DFT results

CsC6 in P63/mmc was studied in r²SCAN, where its mean atoms-in-molecules (AIM) charge on Cs equals 0.67 e and its mean atoms-in-molecules (AIM) charge on C equals -0.11 e.

Within r²SCAN, MgAl2O4 in P3m1 is found to have a mean atoms-in-molecules (AIM) charge on Mg of 1.75 e, a mean atoms-in-molecules (AIM) charge on Al of 2.58 e and a mean atoms-in-molecules (AIM) charge on O of -1.73 e.

triclinic C16H17BrClNO2 in P-1 was studied in r2SCAN+rVV10, where its N-site Vzz equals -8.42 ×10²¹ V/m², its (Vxx − Vyy)/Vzz at the N site equals 0.11, its abs(CQ) for N equals 4.16 MHz, its highest NQR transition frequency for N equals 3.23 MHz, its Br-site Vzz equals 71.7 ×10²¹ V/m² and its (Vxx − Vyy)/Vzz at the Br site equals 0.11.

triclinic C36H26Br2N2O8 in P-1 was studied in r2SCAN+rVV10, where its energy above the ground-state hull equals 239 meV/atom, its cohesive energy equals 5.26 eV/atom and its volumetric mass density equals 1.74 g/cc.

Within r2SCAN+U, orthorhombic Sr2Mn2O5 in Cmmm is found to have a n(Mn 3d) per atom summed over filled states of 5.0, a manganese 3d band centre (filled states only, valence band top at zero) of -4.07 eV, a n(O 2p) per atom summed over filled states of 5.2 and an oxygen 2p band centre (filled states only, valence band top at zero) of -3.02 eV.

Within r2SCAN+U, LaCrO3 in Pnma is found to have a m*_DOS (electrons) of 3.5 m₀, an electron effective density of states (Nc) at 300 K of 1.7e+20 per cm³, an energy offset of the next same-spin conduction band of 0.00 eV, an effective hole mass of 4.9 m₀, an effective hole mass for density of states calculations of 9.3 m₀ and an effective density of states at the valence band edge at 300 K of 7.1e+20 per cm³.

PrCo2Ga8 in Pbam was studied in r²SCAN, where its average Bader volume per Pr atom equals 20.2 Å3, its average Bader volume per Co atom equals 13.4 Å3 and its average Bader volume per Ga atom equals 16.2 Å3.

C7H5MgNO5 in P21/c was studied in r2SCAN+rVV10, where its n(N 2p) per atom summed over filled states equals 3.6, its nitrogen 2p band centre (filled states only, valence band top at zero) equals -3.64 eV, its n(H 1s) per atom summed over filled states equals 0.6, its hydrogen 1s band centre (filled states only, valence band top at zero) equals -5.83 eV, its n(C 2p) per atom summed over filled states equals 2.5 and its carbon 2p band centre (filled states only, valence band top at zero) equals -4.86 eV.

Within r²SCAN, La3Cu4In2 in C2/m is found to have a modulus of rigidity of 21.2 GPa, a modulus of elasticity of 57.4 GPa, a Poisson's ratio (μ) of 0.35, a volumetric mass density of 7.24 g/cc, a bulk modulus B of 64.3 GPa and an elastic anisotropy index Aᵁ of 0.87.

Within r²SCAN, hexagonal Ca3PtGa3Ge2 in P-62m is found to have a DOS at EF with SOC of 0.26 per eV per atom.

orthorhombic Sr5SiSb2 in Pnma was studied in r2SCAN+rVV10 shifted to the HSE06 gap, where its calculated excess of the optical onset over the energy gap equals 0.19 eV, its direct absorption edge (α = 10 μm⁻¹) equals 1.53 eV, its direct absorption coefficient at 589 nm equals 28 per μm and its maximum theoretical PV efficiency for a 0.5-micrometer-thick absorber (direct absorption only) equals 26.0 %.

orthorhombic PtCu5Al2 in Pbam was studied in r²SCAN, where its ΔHf equals -0.34 eV/atom.